La₃Li₂Sn₂ (space group Immm, no. 71), under biaxial strain of +2.4% in the (001) plane, other dimensions fixed
functional: r²SCAN
density of states within about 0.2 eV of the Fermi level: 0.887 states/eV per atom
energy relative to the unstrained cell: 9.840 meV/atom
mean in-plane stress, positive in tension: 2.292 GPa

YSc₂InN (space group P4/mmm, no. 123), under biaxial strain of +3% in the (100) plane, other dimensions fixed
functional: LDA
density of states within about 0.2 eV of the Fermi level: 0.529 states/eV per atom

RuCo₂Ni (space group Cm, no. 8), under an applied pressure of 8 GPa
functional: optPBE-vdW
density of states within about 0.2 eV of the Fermi level: 1.472 states/eV per atom
mean Fermi velocity: 2.441 10⁵ m/s
spin polarisation near the Fermi level: -8.38 %
largest spin moment on one atom: 1.029 μB

AuS (gold monosulfide) (space group P6₃/mmc, no. 194)
functional: PBEsol+D3(BJ)
density of states within about 0.2 eV of the Fermi level: 0.639 states/eV per atom
mean Fermi velocity: 5.160 10⁵ m/s
energy relative to the P21/c structure: 257.9 meV/atom